aqueous conversion of [Bi(C6H5O7)(H2O)4] (distorted capped trigonal prismatic, singlet, ligand bound by 1 alcohol O and 2 carboxyl O, protonated at carboxyl O) to [Bi(C6H5O7)(H2O)3] (octahedral, singlet, ligand bound by 1 alcohol O and 2 carboxyl O, protonated at carboxyl O), balanced by liquid water; ligand, in any protonation state: citrate by LC-ωPBE-D3(BJ)/SMD//B3LYP-D4 with no outer waters (remark: not checked against measurements) => standard Gibbs free energy change at 25 °C -9.6 kJ/mol